Simulation summary

| Crystal | Space group | System | Method | Remark | Result |
|---|---|---|---|---|---|
| Mg3Zn3GeS8 | C2/m | - | SevenNet-0 (machine-learned potential) | - | lowest zone-centre optic mode frequency (negative when imaginary) 39.99 cm⁻¹ |
| Zn2Ge2P3Sb | C2 | - | DFT-r2SCAN | - | ρ 4.672 g cm⁻³; mean nearest-neighbor separation 2.381 Å; a 12.36 Å; lattice constant b 5.598 Å; lattice constant c 5.634 Å; conventional unit cell angle β 116.5 deg |
| YZrP2 | R-3m | - | DFT-HSE06 | without LO-TO splitting | highest Γ-point phonon frequency 350 cm⁻¹ |
| Cs2SrMnI6 | Fm-3m | - | r2SCAN+rVV10 | - | net spin moment 0.50 μB per atom |
| In2Ga2P3Bi | Cmm2 | - | DFT-PBEsol | - | formation enthalpy -0.11 eV per atom |
| Ag2Ga2S3Te | P3m1 | - | HISS+SOC | - | computed band gap 0.00 eV |
| Al3GaP2N2 | I4/mmm | - | DFT-r2SCAN | doubtful: the cell and its end members may not have kept one structure | mixing enthalpy with respect to P4/mmm Ga2PN and P4/mmm Al2PN -4.969 meV atom⁻¹ |
| TiFeCoSi | F-43m | +0.75% biaxial strain in the (001) plane | MACE-MPA-0 (machine-learned potential) | - | volume 11.5 Å³ per atom |
| Sn2SiGe2 | R3m | - | r2SCAN+SOC | - | volume 26.9 Å³ per atom |
| BaLaCd2Zn2 | P-3m1 | on the lattice of BaLaAu2Zn2 | DFT-r2SCAN | - | ρλ figure of merit for c-axis transport 25.37 10⁻¹⁶ Ω m² |
| Cu3CdZn2S6 | P3m1 | - | DFT-r2SCAN | - | formation enthalpy -0.56 eV per atom |
| Sn2ZrF8 | C2/m | +2.4% biaxial strain in the (001) plane, other dimensions held | HSE06+BSE | - | E_b (lowest direct exciton) 1.069 eV; excitation energy of the lowest-lying bright excitonic state 4.471 eV; n_BSE(589 nm) 1.866 |
| InAl4N5 | R-3m | (0001) plane strained biaxially by +0.8% | PET-OMat-S+D3(BJ) (machine-learned potential) | - | strain energy per atom 2.428 meV atom⁻¹; mean biaxial stress (tension positive) 5.029 GPa |
| Ti2Pd3 | C2/m | - | DFT-r2SCAN | - | density of states within about 0.2 eV of the Fermi energy 0.954 states/eV per atom |
| MgAsSe3 | R-3 | - | r2SCAN+rVV10 | - | hole effective mass m_h* harmonically averaged over directions 0.895 m0 |
| BaSr5Mg2Ag4 | I4/mmm | - | LDA+U | - | density of states within about 0.4 eV of the Fermi energy 0.777 states/eV per atom |
| Ni2Si | Fm-3m | - | DFT-HSE06 | - | density of states within about 0.2 eV of the Fermi energy 0.535 states/eV per atom; mean carrier speed at the Fermi energy 5.070 10⁵ m/s |
| Zn3HgS4 | P-43m | - | Stillinger-Weber (force field) | - | maximum phonon frequency at Γ (simulation cell) 459.9 cm⁻¹ |
| HfTiWSn | P4mm | - | SOGGA | - | formation enthalpy -0.27 eV per atom |
| CdMg3ZnS2Te3 | Cm | (001) plane strained biaxially by -1.6% | DFT-HSE06 | - | computed minimum vertical band gap 2.186 eV |
| La5Nb2O12 | C2/m | - | DFT-PBEsol | - | volume 15.2 Å³ per atom |
| NiPt5Co2 | I4/mmm | - | DFT-PBEsol | - | mixing enthalpy with respect to Pm-3m Ni3Co and Pm-3m Pt3Co -12.78 meV atom⁻¹; Poisson's ratio ν_H in the Hill approximation 0.301; isotropic aggregate V_P 4.871 km s⁻¹; shear sound speed (polycrystalline) 2.600 km s⁻¹; Debye temperature from elastic constants 362.8 K |
| Zn2HfO4 | C2/m | -0.5% biaxial strain in the (010) plane | DFT-HSE06 | - | computed minimum vertical band gap 4.570 eV; strain energy per atom 0.553 meV atom⁻¹; mean biaxial stress (tension positive) -1.389 GPa |
| B3Al4P3As4 | R3m | - | DFT-PBEsol | - | volume 17.8 Å³ per atom |